First-principles data

crystal	functional	remark	dissociation energy at 0 K [eV]
HCS + H⁺ dissociation channel of isolated H2CS⁺	ωB97M-V//ωB97X-D3(BJ)	not checked against measurements	8.11